Simulation summary

We ran HSEsol on trigonal BaAgAlF6 (P312, No. 149) (external pressure of 3 GPa) and found that its calculated direct gap Eg,dir is 4.989 eV and its median photon energy hν for optical transitions is 16.56 eV.
When rhombohedral C4F6 (R-3m, No. 166) (+2% (0001) biaxial strain) is calculated with TASK, the calculated E_gap is 7.19 eV.
We ran DFT-LDA on γ′-AlCo3 (+3% (001) biaxial strain) and found that its density of states within about 0.2 eV of the Fermi energy is 1.710 states/eV per atom, its avg. Fermi velocity vF is 1.573 10⁵ m/s, its spin polarization near EF is -63.16 %, its highest spin moment of any atom is 1.360 μ_B, its magnetocrystalline anisotropy energy (positive for an easy axis) is 0.014 meV atom⁻¹ and its MAE density (easy axis if positive) is 0.207 MJ/m³.
We ran r²SCAN on triclinic RuIrNi3Al5 (P-1, No. 2) (ordered, space group P-1, 33% unlike pairs) and found that its theoretical density is 7.436 g cm⁻³, its average nearest-neighbor distance ⟨dNN⟩ is 2.431 angstrom, its lattice parameter a is 6.067 angstrom, its b lattice parameter is 6.558 angstrom and its cell length c is 7.959 angstrom.
We ran r²SCAN on Y5ScIn2O2 (Amm2) (remark: doubtful: it includes the strain energy of another functional's geometry) and found that its formation energy per atom is -1.56 eV/atom.
We ran evGW@r2SCAN on triclinic C20H24N4O10 (P-1, No. 2) and found that its calculated E_gap is 5.12 eV.
We ran r2SCAN+SOC on tetragonal SrCrFeP2 (I-4m2, No. 119) and found that its density of states within about 0.2 eV of the Fermi energy is 0.482 states/eV per atom, its highest spin moment of any atom is 2.127 μ_B and its maximum absolute m_orb over all atomic sites is 0.042 μ_B.
We ran BEEF-vdW on tetragonal Ta3Ni4 (I4/mmm, No. 139) and found that its cell volume per atom is 14.1 Å3/atom.
When cubic HoMn2 (Fd-3m, No. 227) is calculated with PBEsol+DMFT, the maximum long-time d-shell magnetic moment in the paramagnetic phase is 1.119 μ_B, the largest equal-time local magnetic moment of any d shell is 2.360 μ_B and the mass enhancement m*/m is 2.332.
We ran HSE on hexagonal TaSn2 (P6_422, No. 181) and found that its calculated E_gap is 0.00 eV.
We ran rVV10 on orthorhombic CS2 (Cmce, No. 64) (external pressure of 4 GPa) (remark: doubtful) and found that its hole eff. mass (directional harmonic avg.) is 0.753 m₀.
We ran GGA-PBEsol on LuMn6Se8 (Fm-3m) (+2% uniaxial strain along [111]) (remark: not the ground state) and found that its density of states within about 0.4 eV of the Fermi energy is 0.893 states/eV per atom, its spin polarization near EF is -63.71 %, its highest spin moment of any atom is 3.928 μ_B, its E_strain is 0.701 meV atom⁻¹ and its longitudinal stress in uniaxial tension (+) or compression (−) is 0.457 GPa.
We ran r²SCAN on monoclinic Ru2CuAl6 (C2/m, No. 12) (+1.2% [100] uniaxial strain) and found that its cell volume per atom is 13.8 Å3/atom.
We ran r²SCAN on orthorhombic CaNiF5 (Immm, No. 71) and found that its formation energy per atom is -2.91 eV/atom.
We ran rev-vdW-DF2 on MoSn2S6 (P-31m) and found that its calculated E_gap is 0.00 eV.
When orthorhombic Ge5SnSe4Te2 (Pmm2, No. 25) is calculated with GGA-PBEsol, the calculated E_gap is 0.00 eV.
When tetragonal ordered ZnS0.75Se0.25 (P-4m2, No. 115) is calculated with DFT-LDA, the calculated direct gap Eg,dir is 1.649 eV.
We ran DFT-LDA on rhombohedral CS14 (R-3m, No. 166) and found that its electron band mass is 0.68 m₀.
When tetragonal TaRu (+0.75% [001] uniaxial strain) is calculated with HSE, the calculated E_gap is 0.00 eV.
We ran PET-MAD-S 1.6 (machine-learned potential) on Cd6STe5 (P3m1) (remark: without LO-TO splitting) and found that its maximum zone-center phonon frequency (no LO-TO splitting) is 265 cm^-1.
We ran r2SCAN+D3(BJ) on triclinic C16H20S2 (P-1, No. 2) (external pressure of 1 GPa) and found that its lattice parameter a is 6.570 angstrom, its b lattice parameter is 7.150 angstrom, its cell length c is 7.553 angstrom, its theoretical density is 1.426 g cm⁻³, its average nearest-neighbor distance ⟨dNN⟩ is 1.154 angstrom and its d_min(H–first shell) is 1.080 angstrom.
We ran r²SCAN on orthorhombic TaWMo4CuIr (Pmm2, No. 25) (+3% (010) biaxial strain) (remark: doubtful) and found that its E_strain is 42.99 meV atom⁻¹.
We ran HSE on orthorhombic TaTiIr10 (Pmmm, No. 47) and found that its calculated E_gap is 0.00 eV.
When monoclinic Hf2FeSi2 (C2/m, No. 12) is calculated with GGA-PBEsol, the cell volume per atom is 15.2 Å3/atom.